Simulation summary

V2ReS6 [Cm], +1.5% strain applied along the [010] axis by r2SCAN+rVV10 -> density of states within about 0.2 eV of the Fermi energy 0.410 states/eV per atom, ΔE vs. the undeformed cell 2.301 meV per atom, uniaxial tensile stress (negative in compression) 2.876 GPa
Li2WF6 [P312] by PBEsol+SOC -> density of states within about 0.2 eV of the Fermi energy 0.994 states/eV per atom
VMn2 [I4/mmm] by LDA -> density of states within about 0.2 eV of the Fermi energy 1.136 states/eV per atom, ⟨vF⟩ 3.218 10⁵ m/s
CoPt5Zn4 [P4/mmm], +1% biaxial (001) strain at constant perpendicular cell length by r2SCAN+rVV10 -> density of states within about 0.2 eV of the Fermi energy 0.328 states/eV per atom, spin polarization near EF -30.91 %, largest atomic spin magnetic moment 2.263 μ_B
AuHgGa2 [Cmcm] by TM -> density of states within about 0.2 eV of the Fermi energy 0.354 states/eV per atom
MoSn4C5 [P3m1] by r2SCAN+rVV10 -> density of states within about 0.2 eV of the Fermi energy 0.253 states/eV per atom
W2Pt4Ni3 [C2/m], +2.4% uniaxial strain along [100] by GGA-PBEsol -> density of states within about 0.2 eV of the Fermi energy 0.473 states/eV per atom, ΔE vs. the undeformed cell 6.722 meV per atom, uniaxial tensile stress (negative in compression) 6.478 GPa
α-NbPd3, (001) biaxial strain, ε = -2.4% by LDA (remark: doubtful: the average over energy may be far from the value at the Fermi level itself, and can even change the other way) -> density of states within about 0.2 eV of the Fermi energy 0.469 states/eV per atom
HfPd7 [Fm-3m], at p = 6 GPa by OFR2 -> density of states within about 0.2 eV of the Fermi energy 0.865 states/eV per atom
PtCo3Al [Imm2], in the unit cell of PtCu3Al by r²SCAN -> density of states within about 0.2 eV of the Fermi energy 0.700 states/eV per atom, spin polarization near EF -57.83 %, Voigt–Reuss–Hill shear modulus 58.77 GPa, Young's modulus E in the Hill approximation 157.5 GPa, largest atomic spin magnetic moment 2.060 μ_B, Poisson's ratio (Voigt–Reuss–Hill average) 0.340
La2Li3AlGa4 [P-4m2] by WC -> density of states within about 0.2 eV of the Fermi energy 0.622 states/eV per atom
Ca2Al3Ga5 [Amm2], +2% biaxial strain in the (010) plane by r²SCAN -> density of states within about 0.2 eV of the Fermi energy 0.206 states/eV per atom, ⟨σ∥⟩ (tension positive) 2.286 GPa
WCuAl [Imma] by GGA-PBEsol -> density of states within about 0.2 eV of the Fermi energy 0.316 states/eV per atom
AgInSn [C2/m] by r²SCAN -> density of states within about 0.2 eV of the Fermi energy 0.435 states/eV per atom
VRu2Zn [Fm-3m] by SCAN -> density of states within about 0.2 eV of the Fermi energy 0.779 states/eV per atom, ⟨vF⟩ 3.538 10⁵ m/s
W5Ta [P4/mmm] by r²SCAN -> density of states within about 0.2 eV of the Fermi energy 0.362 states/eV per atom
Sr4Se3 [R-3m], on the lattice of Ca4Se3 by BEEF-vdW -> density of states within about 0.2 eV of the Fermi energy 0.272 states/eV per atom
NbWMoS6 [Cm] by rVV10 -> density of states within about 0.2 eV of the Fermi energy 0.344 states/eV per atom, Voigt–Reuss–Hill shear modulus 34.88 GPa, Young's modulus E in the Hill approximation 86.90 GPa, Poisson's ratio (Voigt–Reuss–Hill average) 0.246
Ru7Al3 [C2/m], at p = 4 GPa by GGA-PBEsol -> density of states within about 0.2 eV of the Fermi energy 0.761 states/eV per atom
Sc2CrAg [P4/mmm] by vdW-DF-cx -> density of states within about 0.2 eV of the Fermi energy 0.897 states/eV per atom, ⟨vF⟩ 2.829 10⁵ m/s, spin polarization near EF -43.77 %, largest atomic spin magnetic moment 2.251 μ_B
Sr2Zn4Ga3Sn [P-4m2], at p = 4 GPa by GGA-PBEsol -> density of states within about 0.2 eV of the Fermi energy 0.323 states/eV per atom
Pd3Co3Pt2Ni2 [P4mm] by r²SCAN -> density of states within about 0.2 eV of the Fermi energy 0.957 states/eV per atom, spin polarization near EF -69.74 %, largest atomic spin magnetic moment 2.118 μ_B
Co4AgRu5 [P4/mmm], -2% strain applied along the [100] axis by HSE -> density of states within about 0.2 eV of the Fermi energy 0.435 states/eV per atom, spin polarization near EF -6.55 %
ZrTa3 [Fm-3m], in the unit cell of TiTa3 by sX-LDA -> density of states within about 0.2 eV of the Fermi energy 1.259 states/eV per atom, ⟨vF⟩ 5.774 10⁵ m/s